{"compound": "BaAl2", "space_group": "Fd-3m, cubic", "method": "r2SCAN+SOC", "density of states within about 0.2 eV of the Fermi level [states/eV per atom]": 0.519}
{"compound": "TaSi2C2Sn", "space_group": "P3m1, trigonal", "method": "TPSS", "density of states within about 0.2 eV of the Fermi level [states/eV per atom]": 0.523}
{"compound": "Co2Ag2AlAs", "space_group": "P3m1, trigonal", "method": "DFT (PBEsol)", "density of states within about 0.2 eV of the Fermi level [states/eV per atom]": 0.754}
{"compound": "Sr2CuO3", "space_group": "Immm, orthorhombic", "method": "r2SCAN meta-GGA", "density of states within about 0.2 eV of the Fermi level [states/eV per atom]": 0.116}
{"compound": "GeSc2Se2Te2", "space_group": "R3m, rhombohedral", "method": "DFT-LDA", "remark": "doubtful", "density of states within about 0.2 eV of the Fermi level [states/eV per atom]": 0.188}
{"compound": "Ti3SeS2", "space_group": "P-6m2, hexagonal", "system": "+0.5% axial strain in the [0001] direction", "method": "DFT (PBE)", "remark": "doubtful", "density of states within about 0.2 eV of the Fermi level [states/eV per atom]": 0.221}
{"compound": "YHg", "space_group": "Pm-3m, cubic", "system": "+2% biaxial strain parallel to (001)", "method": "LDA (VWN)", "density of states within about 0.2 eV of the Fermi level [states/eV per atom]": 1.166, "mean Fermi velocity [10⁵ m/s]": 3.202}
{"compound": "Ti3Se4Te2", "space_group": "P-3m1, trigonal", "method": "PBE+D3(BJ)", "density of states within about 0.2 eV of the Fermi level [states/eV per atom]": 0.396}